Computed values

[Ba(C2H4O7P2)(H2O)4]2- in aqueous media, distorted capped trigonal prismatic, singlet, ligand bound by 3 phosphoryl O, protonated at alcohol O; ligand, in any protonation state: 1-hydroxyethane-1,1-diphosphonate by ωB97M-V/SMD//B3LYP-D4 with no outer waters => lowest Wiberg bond order from Ba to the ligand's phosphoryl O 0.04, max Ba–O(phosphoryl, ligand) WBI 0.06, minimum Ba–water Wiberg bond order 0.03, maximum Ba–OH₂ Wiberg bond index 0.04